When the (11-22) surface of BiMn2O6 [P-31m] is calculated with DFT-r2SCAN, the γ<sub>surf</sub> is 0.81 J/m2.
We ran DFT-r2SCAN on orthorhombic ClCs<sub>3</sub>S(100) surface [Pnma] and found that its γ<sub>surf</sub> is 0.17 J/m2.
When orthorhombic S<sub>6</sub>ScY<sub>3</sub>(210) surface [Pnnm] is calculated with DFT-r2SCAN (remark: may be polar), the γ<sub>surf</sub> is 0.88 J/m2.
When orthorhombic NTi<sub>3</sub>Tl(041) surface [Cmcm] is calculated with DFT-r2SCAN, the γ<sub>surf</sub> is 1.89 J/m2.
When triclinic Cu<sub>3</sub>MgO<sub>14</sub>V<sub>4</sub>(1-12) surface [P1] is calculated with r2SCAN+U, the γ<sub>surf</sub> is 0.58 J/m2.
When tetragonal Co<sub>2</sub>InZr<sub>2</sub>(111) surface [P4/mbm] is calculated with DFT-r2SCAN, the γ<sub>surf</sub> is 1.88 J/m2.
When monoclinic GeLi<sub>2</sub>O<sub>4</sub>Zn(10-2) surface [Pc] is calculated with r2SCAN+rVV10, the γ<sub>surf</sub> is 1.29 J/m2.
When AlC<sub>2</sub>Ta<sub>3</sub> MAX phase(10-11) surface is calculated with r2SCAN+rVV10, the γ<sub>surf</sub> is 2.86 J/m2.